Calculations on O on As's site in cubic BAs in F-43m (charge -1, 2 unpaired electrons, O relaxed off the site, no free-carrier scattering, 1e20 defects/cm³, 300 K, relaxation-time approximation) with HSE06 (partly with r2SCAN force constants) + T-matrix and Boltzmann transport (remark: the same calculation in r2SCAN missed its lab check on dopants that give free carriers; leaves out scattering by the defect's spin or reorientation; from a small supercell, whose images affect the defect strongly) yield a cut-off frequency below which phonon modes account for 50% of the lattice heat conduction of 2.1 THz and a mean free path below which phonons carry 50% of the heat of 550 nm. With HSE06 (partly with r2SCAN force constants) + T-matrix and Boltzmann transport, we obtain for V_O in β-gallium oxide (O_3c site (2 oct. Ga nearest neighbors), charge +2 e, defect conc. 1E20/cm³, w/o free-carrier scattering, 300 K, relaxation time approx.) (remark: the same calculation in r2SCAN missed its lab check on dopants that give free carriers; the defect's scattering is probably a little low; a lower structure may have been missed; this charge state may not be the stable one) a cut-off frequency below which phonon modes account for 50% of the lattice heat conduction of 2.1 THz and a mean free path below which phonons carry 50% of the heat of 56 nm. With PBEsol (partly with r2SCAN force constants) + T-matrix and Boltzmann transport, we obtain for H in an interstitial position (H_i) in zinc-blende Ge0.5Si0.5 (single-mode RTA at T = 300 K, ordered approximant, net defect charge +1 e, 1×10²⁶ defects/m³, e-ph scattering omitted) (remark: the same calculation in r2SCAN missed its lab check on dopants that give free carriers; the real, disordered material conducts heat much less well; rough, as an atom is too loosely held to be harmonic) a cut-off frequency below which phonon modes account for 50% of the lattice heat conduction of 1.6 THz and a mean free path below which phonons carry 50% of the heat of 810 nm. With HSE06 (partly with r2SCAN force constants) + T-matrix and Boltzmann transport, we obtain for Sb on Zn's site in wurtzite ZnO in P63mc (charge +3, no free-carrier scattering, 1e20 defects/cm³, 300 K, relaxation-time approximation) (remark: the same calculation in r2SCAN missed its lab check on dopants that give free carriers; the defect's scattering is probably a little low; the change in the bonds probably reaches beyond the atoms calculated) a cut-off frequency below which phonon modes account for 50% of the lattice heat conduction of 1.6 THz and a mean free path below which phonons carry 50% of the heat of 170 nm. With HSE06 (partly with r2SCAN force constants) + T-matrix and Boltzmann transport, we obtain for a Na atom occupying a Ga lattice site (NaGa) in zinc-blende gallium phosphide in No. 216 (charge state -2, free-carrier scattering neglected, defect concentration 1 × 10²⁰ cm⁻³, T = 300 K, RTA) (remark: the same calculation in r2SCAN missed its lab check on dopants that give free carriers; the defect's scattering is probably a little low) a cut-off frequency below which phonon modes account for 50% of the lattice heat conduction of 1.4 THz and a mean free path below which phonons carry 50% of the heat of 420 nm. With HSE06 (partly with r2SCAN force constants) + T-matrix and Boltzmann transport, we obtain for an As atom occupying a Sb lattice site (AsSb) in zinc-blende aluminum antimonide (1e20 neutral defects per cm³ at 300 K, in the relaxation time approximation) (remark: the same calculation in r2SCAN missed its lab check) a cut-off frequency below which phonon modes account for 50% of the lattice heat conduction of 1.4 THz and a mean free path below which phonons carry 50% of the heat of 370 nm. Calculations on V_In in indium gallium zinc oxide (ZnInGaO4) in No. 160 (single-mode RTA at T = 300 K, ordered approximant, net defect charge -3 e, 1×10²⁶ defects/m³, e-ph scattering omitted) with HSE06 (partly with r2SCAN force constants) + T-matrix and Boltzmann transport (remark: the same calculation in r2SCAN missed its lab check on dopants that give free carriers; the defect's scattering is probably a little low; the real, disordered material conducts heat much less well; a lower structure may have been missed; this charge state may not be the stable one) yield a cut-off frequency below which phonon modes account for 50% of the lattice heat conduction of 1.3 THz and a mean free path below which phonons carry 50% of the heat of 200 nm. Calculations on interstitial Zn in diamond cubic Si in Fd-3m (neutral, 1e20 defects/cm³, 300 K, relaxation-time approximation) with PBEsol (partly with r2SCAN force constants) + T-matrix and Boltzmann transport (remark: the same calculation in r2SCAN missed its lab check; from a small supercell, whose images affect the defect strongly) yield a cut-off frequency below which phonon modes account for 50% of the lattice heat conduction of 1.4 THz and a mean free path below which phonons carry 50% of the heat of 1400 nm. Calculations on substitutional Zn (ZnC) in carbon (C) in No. 227 (charge state -2, free-carrier scattering neglected, defect concentration 1 × 10²⁰ cm⁻³, T = 300 K, RTA) with r2SCAN + T-matrix and Boltzmann transport (remark: this method missed its lab check on dopants that give free carriers) yield a cut-off frequency below which phonon modes account for 50% of the lattice heat conduction of 5.9 THz and a mean free path below which phonons carry 50% of the heat of 380 nm. With PBEsol (partly with r2SCAN force constants) + T-matrix and Boltzmann transport, we obtain for a vanadium atom occupying a C lattice site in 4H-silicon carbide (4H polytype, quasi-cubic (k) C site, neutral, 3 unpaired electrons, V relaxed off the site, like an interstitial beside a vacancy, 1e20 defects/cm³, 300 K, relaxation-time approximation) (remark: the same calculation in r2SCAN missed its lab check; leaves out scattering by the defect's spin or reorientation; from a small supercell, whose images affect the defect strongly) a cut-off frequency below which phonon modes account for 50% of the lattice heat conduction of 2.3 THz and a mean free path below which phonons carry 50% of the heat of 1800 nm. With HSE06 (partly with r2SCAN force constants) + T-matrix and Boltzmann transport, we obtain for a C atom occupying a N lattice site (CN) in wurtzite aluminum nitride in No. 186 (charge state -1, free-carrier scattering neglected, defect concentration 1 × 10²⁰ cm⁻³, T = 300 K, RTA) (remark: the same calculation in r2SCAN missed its lab check on dopants that give free carriers; the defect's scattering is probably a little low; the change in the bonds probably reaches beyond the atoms calculated) a cut-off frequency below which phonon modes account for 50% of the lattice heat conduction of 4.8 THz and a mean free path below which phonons carry 50% of the heat of 320 nm. With r2SCAN + Boltzmann transport (3- and 4-phonon and isotope scattering), we obtain for ZB indium arsenide (relaxation time approximation (RTA), T = 300 K) (remark: the host's gap nearly or wholly closes in this functional) a cut-off frequency below which phonon modes account for 10% of the lattice heat conduction of 0.40 THz, a cut-off frequency below which phonon modes account for 50% of the lattice heat conduction of 1.1 THz and a cut-off frequency below which phonon modes account for 90% of the lattice heat conduction of 2.3 THz. With r2SCAN + T-matrix and Boltzmann transport, we obtain for an As atom occupying a B lattice site (AsB) in boron nitride (BN) in No. 216 (q = +1, S = 1/2, n_def = 1 × 10²⁰ cm⁻³, T = 300 K, RTA solution, no scattering by free electrons or holes) (remark: this method missed its lab check on dopants that give free carriers; the defect's scattering is probably a little low; leaves out scattering by the defect's spin or reorientation) a cut-off frequency below which phonon modes account for 50% of the lattice heat conduction of 9.8 THz and a mean free path below which phonons carry 50% of the heat of 100 nm. Calculations on interstitial H in MgO in Fm-3m (charge +1, no free-carrier scattering, 1e20 defects/cm³, 300 K, relaxation-time approximation) with r2SCAN + T-matrix and Boltzmann transport (remark: this method missed its lab check on dopants that give free carriers; the defect's scattering is probably a little low) yield a cut-off frequency below which phonon modes account for 50% of the lattice heat conduction of 6.2 THz and a mean free path below which phonons carry 50% of the heat of 28 nm. With PBEsol (partly with r2SCAN force constants) + T-matrix and Boltzmann transport, we obtain for Y on In's site in bixbyite In2O3 in Ia-3 (C2-symmetric In site, neutral, 1e20 defects/cm³, 300 K, relaxation-time approximation) (remark: the same calculation in r2SCAN missed its lab check) a cut-off frequency below which phonon modes account for 50% of the lattice heat conduction of 1.5 THz and a mean free path below which phonons carry 50% of the heat of 120 nm. Calculations on a F atom occupying a N lattice site (FN) in wurtzite gallium nitride (uncharged, F shifted off its lattice site, akin to an interstitial next to a vacancy, 1E20 defects per cm³, temperature 300 K, relaxation-time approx.) with r2SCAN + T-matrix and Boltzmann transport (remark: this method missed its lab check; rough, as an atom is too loosely held to be harmonic) yield a cut-off frequency below which phonon modes account for 50% of the lattice heat conduction of 3.2 THz and a mean free path below which phonons carry 50% of the heat of 88 nm.